When the reaction Si-C + CH3OH → Si-OCH3 + H-C of one molecule with one Si-C bond in hydrogenated amorphous silicon carbide (SiC:H) with 42% H (modelled as Si40C44H60) (mean over 3 typical bonds) is calculated with rev-vdW-DF2 on r²SCAN+rVV10 geometries (remark: barely checked against measurements; the glass is a bond-switching model; probably about 0.2 eV too low, to judge by coupled cluster on molecules; at some sites a higher saddle may lie on the way), the energy of the transition state with respect to the separated reactants (free molecule and glass) is 2.97 eV and the activation energy Ea from the lowest-energy pre-reaction state at the bond is 2.67 eV.

When a surface Ge atom (bonded to 3 Ge, and to Cl of the adsorbate; 0.5 Å below the adsorbate-free surface's top heavy atom) beside reacted SiH3Cl (split into SiH3 (on Ge) and Cl (on Ge)) on clean Ge(100)-p(2×2) surface with asymmetric dimers (surface coverage 0.78 nm⁻²) is calculated with PBEsol ΔSCF on r²SCAN+rVV10 geometries (remark: its lab check passed, but had no case like this; a 3p hole stands in for the 3d one; other products may be lower), the Ge 3d5/2 binding energy (referenced to the vacuum level of the adsorbate-free surface, calibrated to one measured line) is 34.23 eV and the XPS chemical shift of Ge 3d5/2 from the substrate component is 0.41 eV.

We ran BEEF-vdW on rev-vdW-DF2 geometries on an ordered monolayer of the carboxylic acid C12H24O3 (R-COOH → RCOO* + ½ H2, R = 11-hydroxyundecyl) on pristine Rh(111) (remark: this kind of calculation missed its lab check) and found that its surface coverage that minimizes the energy per molecule (out of 4.02, 4.6 and 5.36) is 4.02 molecules/nm².

When a bilayer of GaSe-type GaInTe2 (Te-Ga-In-Te from the bottom) in AbbA BccB stacking (registry given bottom first, anions in caps) is calculated with r²SCAN+rVV10, the interlayer spacing d (between the facing atomic planes) is 3.439 angstrom, the wavenumber of the rigid-layer shear mode is 12.1 cm-1 and the LB mode frequency (rigid-layer approximation) is 20.1 cm-1.

We ran hybrid DFT (HSE06) on a pair made of a Ta-on-Hf substitution and H in an interstitial position in ordered Hf0.5Zr0.5O2 (Pc, monoclinic) (polar orthorhombic phase, Hf and Zr in alternate (001) planes, charge -1, spin 1/2, about C1 symmetry, nucleus: Hf with 7 O at 2.09 to 2.33 Å and 1 H at 2.44 Å, 3.43 Å from the atom with the most spin) and found that its N↑ − N↓ in the atom's Voronoi cell is 0.024 electrons, its p contribution to the site's PAW-sphere spin magnetisation is 0.001 electrons and its integrated d spin density inside the atomic PAW sphere is 0.018 electrons.

When the bimolecular gas-phase addition step HF + WOF4 → W(OH)F5 is calculated with ωB97M-V//ωB97X-D3(BJ) (remark: not checked against measurements), the enthalpy of reaction at 298 K is -42.7 kJ/mol, the Gibbs free energy of reaction at 100 °C and 1 bar is 2.1 kJ/mol, the Gibbs free energy of reaction at 200 °C and 1 bar is 14.5 kJ/mol, the Gibbs free energy of reaction at 300 °C and 1 bar is 26.7 kJ/mol and the Gibbs free energy of reaction at 400 °C and 1 bar is 38.8 kJ/mol.

When a Si atom (in Cl2Si; bonded to 2 Cl, and to 3 O of the surface) of the adsorbed product of the step O-H* + O-SiCl3* → (O)2SiCl2* + HCl (earlier: SiCl4 binds at O-H and loses Cl as HCl) on hydroxylated α-Al2O3(0001), with 15.3 bridging OH per nm² (coverage 0.73 per nm²) is calculated with r²SCAN ΔSCF on r²SCAN+rVV10 geometries (remark: not checked against measurements; the product may have lower forms), the Si 2p3/2 chemical shift referenced to the silicon atom bonded to 4 Cl in the free SiCl4 molecule is -3.24 eV, the Si 2p3/2 BE shift, initial-state part (reference: Si bonded to 4 Cl in gas-phase SiCl4) is -2.36 eV and the core-hole screening part of the Si 2p3/2 CLS relative to Si coordinated to 4 Cl in an isolated SiCl4 molecule is -0.88 eV.

We ran unimolecular rate theory on PBE0-D3(BJ) on gaseous Al(CH3)Cl2 (10 Pa mixed with 100 Pa of N2) (remark: the same calculation in ωB97M-V missed its lab check on main-group rates) and found that its log10 of an upper bound on the total one-step unimolecular decomposition rate in s⁻¹ at 100 °C is -29.5.

We ran HSE06 ΔSCF on r²SCAN+rVV10 geometries on an S atom (in SH; bonded to H, and to 2 In of the surface) of the adsorbed product of the step OH* + H2S → SH* + H2O on hydroxyl-terminated bixbyite In2O3(111) with 3.4 bridging OH groups per square nanometer (surface coverage 0.56 nm⁻²) (remark: its lab check passed, but had no case like this; the product may have lower forms) and found that its S 2p3/2 binding energy (referenced to the vacuum level of the adsorbate-free surface, calibrated to one measured line) is 166.47 eV.

When a pair made of a Li-on-Al substitution and a Sc-on-Al substitution in 2H-aluminum nitride (charge 0, spin 1, about Cs symmetry, nucleus: N with 3 Al at 1.88 to 1.91 Å and 1 Li at 2.16 Å, with the most spin, mean of 2 alike) is calculated with r²SCAN on HSE06 geometries (remark: in a test radical the isotropic part was over 25% off the all-electron value), the a_iso(¹⁴N) is 19.7 MHz and the dipolar hyperfine coupling T of ¹⁴N (A∥ = A_iso + 2T) is 16.0 MHz.

When w-BeO (at zero stress) is calculated with G0W0@r²SCAN on r²SCAN+rVV10 geometries (remark: the same calculation in HSE06 missed its lab check), the calculated energy band gap is 11.31 eV.

We ran r²SCAN+rVV10 on the reaction NH2(g) + H* → NH3(g) (abstraction by a radical) at a surface N atom on hydrogen-terminated GaN(000-1) surface (H-covered to 0.75 monolayer, 1.05 nm² periodic surface cell) (remark: not checked against measurements) and found that its adsorption energy before reaction, E(adsorbed) − E(separated) is -0.46 eV, its energy of reaction between isolated reactants and isolated products is -0.09 eV, its reaction energy to the adsorbed product state, referenced to the separated reactants, before desorption is -0.55 eV and its energy cost of desorbing the gaseous product from the surface is 0.46 eV.

We ran DFT (r2SCAN) on layered hexagonal ZnO doped with 8.33 cat% Cd, held flat (epitaxially strained to the (0001) plane of the wurtzite phase at -2% biaxial strain, single Zn44Cd4O48 SQS) (remark: not checked against measurements) and found that its film energy relative to the wurtzite-type film is 333.9 meV per formula unit.

We ran rev-vdW-DF2 on out-diffusion of F at the δ-Ni2Si(100) surface terminated by Ni (lattice parameters b < a < c, adsorbed F at 5.7 atoms/nm² (3 per cell), the weakest-bound one taken from its lowest-energy site up to 2.15 Å deep to its lowest-energy surface site, others left on the surface) (remark: not checked against measurements; the saddle leads to a state with another adatom moved; not the effective barrier, as the route passes a lower minimum that would trap the atom) and found that its transition-state energy relative to the initial state, excluding zero-point energy is 0.21 eV.

When the gas-phase insertion MoH2(EtCp)2 + SiH2 → MoH(EtCp)2(SiH3) is calculated with ωB97X-D3(BJ), the ΔSTS (298 K, 1 bar, singlet, step 1 of 2, vs. separated reactants) is -163.0 J/(mol K) and the zero-point energy contribution to the transition-state enthalpy relative to the separated reactants (singlet pathway, step 1 of 2) is 10.6 kJ/mol.

When the reaction SiH4* → SiH3* + H* on Si-terminated tetragonal MoSi2(112) precovered with 1.8 C6H6 per nm² (surface cell area 1.65 nm²) is calculated with RPBE//rev-vdW-DF2 (remark: the reactant is unbound in this method, so this means little), the barrier height from the adsorbed reactant to the transition state is 0.54 eV.